DFT results

When Lu5In5Te8Se2 [R-3m] (gap: HSE06, wavelength: 365, period: 100, width: 30, height: 120) is calculated with r2SCAN with the gap of HSE06, with independent particles, the refractive index n of the film at 365 nm is 4.06 and the film k at 365 nm is 2.49. When Tl2VO3 [P21/m] is calculated with r2SCAN+U, the compression modulus is 33 GPa. When CdSnP14 [Pnma] is calculated with r²SCAN, the density ρ is 3.06 g/cm^3 and the atomization energy per atom is 3.31 eV/atom. When Te4S [C2] is calculated with r2SCAN+rVV10, the calculated VBM–CBM gap is 0.71 eV. When a (2 1 0)-oriented TiTaRe2 surface [Fm-3m] is calculated with r²SCAN, the work function is 4.22 eV. We ran an independent-particle absorption spectrum (r2SCAN, shifted to HSE06's gap) on Mg2AsN3 [Cmc21] and found that its calculated absorption onset relative to the band gap is 0.19 eV, its birefringence (λ = 589 nm) is 0.034 and its refractive index at 589 nm is 2.10. When PdSeS [P212121] (temperature: 300) is calculated with derived from AMSET without the carriers' screening of phonons (r2SCAN's bands fitted to HSE06's, with spin-orbit coupling), and from the phonons' Boltzmann equation (r2SCAN+rVV10), the ZT at optimal n-type doping (T = 300 K, calculated κL) is 0.09. We ran Slack's formula on r2SCAN's elastic constants on LuCuO2 [P63/mmc] and found that its lattice thermal conductivity at room temperature from the Slack model is 2.1 W/m-K. When AgPtRhO4 [Imma] is calculated with r²SCAN, the compression modulus is 167 GPa. We ran r²SCAN on La3Os [Pnma] and found that its E_form is -0.17 eV/atom. When rucklidgeite (PbBi2Te4) [R-3m] is calculated with derived from perturbation theory for the dielectric response (r2SCAN), the refractive index for light polarised along the slowest principal axis is 5.17 and the ⟨Z*⟩(Bi) is 6.23 e. When CuCdAlTe3 [Cm] is calculated with AMSET without the carriers' screening of phonons (r2SCAN's bands fitted to HSE06's, with spin-orbit coupling), the relative contribution of polar optical phonons to hole scattering in the pure crystal at 600 K is 93 %, the AMSET peak σS² along the most favorable axis divided by σS² along the least favorable axis at equal p-type doping and 600 K is 3.6, the maximum p-type power factor along the best axis at 600 K from AMSET is 25.6 μW/(cm K²), the hole conductivity σp from AMSET (10¹⁹ holes/cm³, 600 K) is 53 S/cm and the hole drift mobility μ computed using AMSET at a carrier density of 10¹⁹ cm⁻³ and 600 K is 33 cm²/(V s). We ran r2SCAN, from the Fermi surface on YSbTe4 [Pm] and found that its average Drude plasma frequency is 4.73 eV. We ran r2SCAN+U on TlCu3O2 [P-3m1] and found that its compression modulus is 24 GPa. We ran rev-vdW-DF2 on BiSbAsTe3SI [Pm] and found that its net spin moment is 0.00 μB/atom. We ran r2SCANh on wurtzite-derived cadmium germanium nitride and found that its net spin moment is 0.00 μB/atom.